## gas-phase ligand exchange Ru(MeCp)2 + AlH3 → RuH(MeCp) + AlH2(MeCp)
PBE0-D3(BJ)//ωB97X-D3(BJ) results
remark: not checked against measurements
ΔH_rxn at 298 K: 270.2 kJ/mol

## gas-phase oxidative addition CuCp + NH3 → CuH(NH2)Cp
r2SCAN-D4//ωB97X-D3(BJ) results
remark: the same calculation in ωB97M-V missed its lab check on transition metals' reaction enthalpies; a species has a lower, rearranged form; a species is a high-lying triplet, not what would really form
ΔH_rxn at 298 K: 70.1 kJ/mol

## bimolecular oxidative-addition reaction between PtCl₂(CO)(g) and SiH₄(g) producing PtH(SiH₃)Cl₂(CO)(g)
ωB97M-V//ωB97X-D3(BJ) results
remark: this method missed its lab check on transition metals' reaction enthalpies; a species has a lower, rearranged form; the bond is only partly broken in the product
ΔH_rxn at 298 K: -124.5 kJ/mol
Gibbs free energy of the products relative to the reactants at 100 °C and 1 bar: -71.9 kJ/mol
Gibbs free energy of the products relative to the reactants at 200 °C and 1 bar: -57.7 kJ/mol
Gibbs free energy of the products relative to the reactants at 300 °C and 1 bar: -43.6 kJ/mol
Gibbs free energy of the products relative to the reactants at 400 °C and 1 bar: -29.8 kJ/mol

## gas-phase reaction Ru(dmpd)2 + H2 → Ru(dmpd)H + Hdmpd, dmpd: 2,4-dimethylpentadienyl
r2SCAN-D4//PBE0-D3(BJ) results
remark: not checked against measurements
enthalpy of reaction at 298 K: 223.8 kJ/mol

## the gas-phase reaction Ir(thd)(cod) + H2 → IrH(cod) + Hthd, cod: 1,5-cyclooctadiene, thd: 2,2,6,6-tetramethyl-3,5-heptanedionato
PBE0-D3(BJ) results
remark: not checked against measurements
enthalpy of reaction at 298 K: 179.9 kJ/mol
reaction entropy at 298 K and 1 bar: 93 J/(mol K)

## gas-phase reaction Ti(N(CH3)2)2Cl2 → Ti(CH3NCH2)Cl2 + HN(CH3)2
ωB97M(2)//PBE0-D3(BJ) results
remark: not checked against measurements
enthalpy of reaction at 298 K: 219.5 kJ/mol

## the gas-phase reaction MoH2(EtCp)2 → Mo(EtCp)2 + H2
ωB97M(2)//PBE0-D3(BJ) results
remark: not checked against measurements
enthalpy of reaction at 298 K: 135.5 kJ/mol

## gas-phase reaction SiI4 → SiI2 + I2
r2SCAN+rVV10//PBE0-D3(BJ) results
remark: not checked against measurements
enthalpy of reaction at 298 K: 285.6 kJ/mol

## gas-phase formation of Y(SiH₃)Cl₂ and HCl from YCl₃ and SiH₄ by silylation
PW6B95-D3(BJ)//ωB97X-D3(BJ) results
remark: not checked against measurements
ΔH_rxn at 298 K: 227.1 kJ/mol

## the gas-phase insertion WOF4 + SiCl2 → WO(SiCl2F)F3
PW6B95-D3(BJ)//ωB97X-D3(BJ) results
remark: the same calculation in ωB97M-V missed its lab check on transition metals' reaction enthalpies
ΔH_rxn at 298 K: -144.7 kJ/mol

## the gas-phase ligand exchange BBr3 + AlH(CH3)2 → BHBr2 + Al(CH3)2Br
ωB97M-V//ωB97X-D3(BJ) results
remark: not checked against measurements
ΔH_rxn at 298 K: -109.6 kJ/mol
Gibbs free energy of the products relative to the reactants at 100 °C and 1 bar: -113.1 kJ/mol
Gibbs free energy of the products relative to the reactants at 200 °C and 1 bar: -113.9 kJ/mol
Gibbs free energy of the products relative to the reactants at 300 °C and 1 bar: -114.6 kJ/mol
Gibbs free energy of the products relative to the reactants at 400 °C and 1 bar: -115.3 kJ/mol

## the gas-phase reaction AlH(CH3)Cl → AlH(CH3) + Cl
r2SCAN-D4//PBE0-D3(BJ) results
remark: not checked against measurements
enthalpy of reaction at 298 K: 500.3 kJ/mol

## gas-phase reaction Al(iPr-amd)(C2H5)2 → Al(CH3CH(CH3)NC(CH3)NCHCH3)(C2H5)2 + CH3, iPr-amd: N,N'-diisopropylacetamidinate
r2SCAN-D4//PBE0-D3(BJ) results
remark: not checked against measurements
enthalpy of reaction at 298 K: 280.7 kJ/mol

## the gas-phase reaction CH2CHCHCH2 → CH2CHCHCH + H
r2SCAN-D4//PBE0-D3(BJ) results
remark: not checked against measurements
enthalpy of reaction at 298 K: 446.4 kJ/mol

## gas-phase silylation Nb((CH3)3CN)(N(CH3)2)3 + SiH4 → Nb((CH3)3CN)(N(CH3)2)2(SiH3) + HN(CH3)2
PW6B95-D3(BJ)//ωB97X-D3(BJ) results
remark: not checked against measurements
ΔH_rxn at 298 K: 68.8 kJ/mol

## the gas-phase reaction Pt(acac)2 → Pt(CH3C(O)CHCO)(acac) + CH3, acac: acetylacetonate
optB88-vdW//PBE0-D3(BJ) results
remark: not checked against measurements
enthalpy of reaction at 298 K: 295.3 kJ/mol